Computed values

| formula | method | remark | 0 K thermochemical limit for the reaction [eV] |
|---|---|---|---|
| the gas-phase dissociative electron attachment e⁻ + Sn(O2CH)2 → Sn(O2CH)⁻ (rearranged) + O2CH | PBE0-D3(BJ)//ωB97X-D3(BJ) | not checked against measurements | 3.05 |